Simulation summary

With DFT (PBEsol), we obtain for ScAlN2 (C2/m) (+0.8% (010) biaxial strain) a strain energy Es of 2.006 meV atom⁻¹ and an average in-plane normal stress (+ tensile, − compressive) of 4.064 GPa.
Calculations on LaAu3SiAl (P2/m) (ε_[100] = -3%, uniaxial) with PET-MAD-S 1.6 (machine-learned potential) yield a strain energy Es of 6.121 meV atom⁻¹ and a σ_uniaxial (tensile > 0) of -3.441 GPa.
Calculations on a sheet of WMoS4 (-1% biaxial strain in its plane) with GFN1-xTB (tight binding) yield a strain energy Es of 2.342 meV atom⁻¹ and an avg. in-plane σ2D (tension > 0) of -1.276 N/m.
With PET-OMAD-S (machine-learned potential), we obtain for L10 NiZn (P4/mmm) (-1.6% biaxial strain in the (001) plane) a strain energy Es of 2.694 meV atom⁻¹ and an average in-plane normal stress (+ tensile, − compressive) of -2.087 GPa.
Calculations on SiGe3 (P-6m2) (ε_[1-100] = +2%, uniaxial) with Tersoff (force field) yield a strain energy Es of 3.910 meV atom⁻¹ and a σ_uniaxial (tensile > 0) of 2.850 GPa.
With CHGNet 0.3.0 (machine-learned potential), we obtain for RuNi3Si4 (Pm) (+1% equibiaxial strain in (001), other strain components zero) a strain energy Es of 2.421 meV atom⁻¹ and an average in-plane normal stress (+ tensile, − compressive) of 3.079 GPa.
With rigid-ion Morse (force field), we obtain for Ba3ZrTi2O9 (Pmm2) (ε_[010] = -2.4%, uniaxial) (remark: doubtful) a strain energy Es of 5.708 meV atom⁻¹ and a σ_uniaxial (tensile > 0) of -5.810 GPa.
Calculations on Mg3ZnO4 (P-43m) (-1.5% (001) biaxial strain) with rigid-ion Morse (force field) yield a strain energy Es of 1.190 meV atom⁻¹ and an average in-plane normal stress (+ tensile, − compressive) of -1.103 GPa.
With DFT (PBEsol), we obtain for Ga3AlN4 (Pm) (-1% (001) biaxial strain) a strain energy Es of 2.806 meV atom⁻¹ and an average in-plane normal stress (+ tensile, − compressive) of -4.023 GPa.
Calculations on Tl4PbTe3 (I4/mcm) (+2.25% biaxial strain in the (001) plane) with PET-MAD-S 1.6 (machine-learned potential) yield a strain energy Es of 5.261 meV atom⁻¹ and an average in-plane normal stress (+ tensile, − compressive) of 1.087 GPa.
Calculations on rutile (TiO2) (ε_[001] = +1%, uniaxial) with MACE-MPA-0 (machine-learned potential) yield a strain energy Es of 1.123 meV atom⁻¹ and a σ_uniaxial (tensile > 0) of 3.361 GPa.
With DFT (PBE), we obtain for NaLiC2 (Imm2) (+2% (010) biaxial strain) a strain energy Es of 0.976 meV atom⁻¹ and an average in-plane normal stress (+ tensile, − compressive) of 0.892 GPa.
With r²SCAN+SOC, we obtain for ferroelectric LiTaO3 (R3c) (-1.6% uniaxial strain along [0001]) a strain energy Es of 2.002 meV atom⁻¹ and a σ_uniaxial (tensile > 0) of -3.793 GPa.
Calculations on Mn2SeTe (P-6m2) (+2.4% equibiaxial strain in (0001), other strain components zero) with PET-OMat-S (machine-learned potential) yield a strain energy Es of 5.426 meV atom⁻¹ and an average in-plane normal stress (+ tensile, − compressive) of 1.623 GPa.
Calculations on LuOs3B2 (P6/mmm) (-1.6% (10-10) biaxial strain) with PET-MAD-S 1.6 (machine-learned potential) yield a strain energy Es of 6.822 meV atom⁻¹ and an average in-plane normal stress (+ tensile, − compressive) of -5.175 GPa.
With DFT-LDA, we obtain for AlB5N6 (Cm) (+0.8% (001) biaxial strain) a strain energy Es of 2.100 meV atom⁻¹ and an average in-plane normal stress (+ tensile, − compressive) of 6.831 GPa.